DFT results

Crystal  Theory  Energy change from the start [eV]
Si: silicon with 3 Si removed, in charge state −2, structure d870f7  Ours   (PBEsol)  -1.09
HfO2: monoclinic HfO2 with 1 C and 2 N added, and 2 O removed, structure e86e50  Ours   (PBEsol)  -3.02